crystal & space group & functional & remark & ΔE$_{f}$ [eV atom⁻¹] \\
\hline
SrMgAl & No. 129 & r2SCAN+SOC & - & -0.18 \\
YPd2Zn & Fm-3m & hybrid DFT (HSE06) & - & -0.87 \\
CsK2Au3Bi2 & R-3m & DFT (r2SCAN) & - & -0.47 \\
CaMgIn$_{2}$ & No. 225 & MS0 & - & -0.37 \\
CsLiS & R-3m & SCAN & doubtful: it includes the strain energy of another functional's geometry & -1.20 \\
Zr2TaNb5O12 & P1 & r2SCAN+rVV10 & doubtful: it includes the strain energy of another functional's geometry & -2.95 \\
WNbSi & No. 59 & PET-MAD-S 1.6 (machine-learned potential) & doubtful: it relaxed to a cell whose proportions differ from the given one's by over 8% & -0.40 \\
TaAuZn$_{2}$ & No. 225 & DFT (PBEsol) & - & 0.14 \\
Hf$_{3}$NbCN$_{3}$ & No. 25 & DFT (PBEsol) & - & -1.55 \\
Ga5N2P2As & Imm2 & DFT (r2SCAN) & - & -0.34 \\
VCu$_{3}$ & No. 221 & RPA@PBEsol & doubtful: it includes the strain energy of another functional's geometry & 0.24 \\
Nb$_{4}$AlC$_{2}$P & No. 187 & optB88-vdW & - & -0.72 \\